First-principles data

crystal & space group & case & method & remark & result \\
\hline
CaLu3CO3 & R3m, No. 160 & - & r2SCAN & - & atomic volume 13.7 Å³ per atom \\
AgScS2 & P-3m1, No. 164 & - & r2SCAN+rVV10 & - & B_0 82 GPa \\
Mg2Ti6Zn & I4/mmm, No. 139 & - & r2SCAN+rVV10 & - & maximum local magnetic moment 0.48 Bohr magnetons; volume magnetization μ_0M 0.04 T; magnitude of the spin polarization at the Fermi level 15 %; E(lowest non-FM order) − E(FM) -5 meV per magnetic atom \\
CuBS2 & Pna21 & - & DD-RSH-CAM with spin-orbit coupling & - & theoretical DD-RSH-CAM minimum direct gap minus fundamental gap 0.20 eV \\
YBeAl & P-6m2 & - & PBEsol & - & crystal density 3.73 g/cc; energy above the lowest-energy combination of other phases 92 meV per atom; DOS at E_F 0.68 per eV per atom \\
HgS & C2/c, No. 15 & (201) surface & r2SCAN & - & specific surface energy 0.21 J/m² \\
MoO3 & Pbcn, No. 60 & (001) surface & r2SCAN & may be polar & specific surface energy 1.59 J/m² \\
PdSiS & P2_13, No. 198 & - & r2SCAN+rVV10 & - & atomic volume 16.3 Å³ per atom \\
Tl3BiF6 & P21/c & (001) surface & r2SCAN & - & specific surface energy 0.11 J/m² \\
rocksalt ScBi & Fm-3m, No. 225 & - & phonons alone in PBEsol, at 300 K, with spin-orbit coupling & - & phonon-limited electrical resistivity at 300 K including spin-orbit coupling 22.40 μΩ·cm; electron λ_mfp (300 K, with SOC) 17.4 nm \\
TlCuCd2Sb2Se2S4 & I-4, No. 82 & - & HSE06 & - & theoretical energy gap 2.00 eV \\
Y2W3O12 & C2/c, No. 15 & temperature: 300 & Boltzmann equation in PET-MAD, on a structure that the potential relaxed and DFT didn't & - & fractional contribution of the wave-like channel to κ_ph at T = 300 K from the BTE using a machine-learning potential (MLP) 31.00 %; four-phonon scattering rate normalized to the total rate for heat-carrying phonons at 300 K (BTE with MLP force constants) 6.0 %; cutoff MFP giving half of the total lattice thermal conductivity at 300 K by the BTE with a machine-learned force field 6.7 nm; BTE-calculated a-axis lattice thermal conductivity κ_L at T = 300 K using a machine learning potential (MLP) 1.55 W/(m·K); κ_L along b at 300 K (BTE, MLIP) 1.43 W/(m·K); lattice thermal conductivity along [001] at 300 K obtained by solving the BTE with MLIP force constants 1.53 W/(m·K) \\
sillenite-type Bi12SiO20 & - & - & r2SCAN with the gap of HSE06, with independent particles & - & film extinction coefficient at 248 nm 0.71; film RI at 248 nm 3.07 \\
PbAl6P6Se2S24 & P1 & - & HSE06 & - & theoretical energy gap 2.21 eV \\
Zn5O8H8Br6 & P-1 & - & HSE06 & - & theoretical minimum vertical gap between the valence and conduction bands 2.43 eV; theoretical E_gap with SO coupling 2.34 eV \\
Ni2MnF6 & P4_2/mnm, No. 136 & - & r2SCAN+U & - & shear elastic modulus 37.8 GPa; tensile modulus 102 GPa \\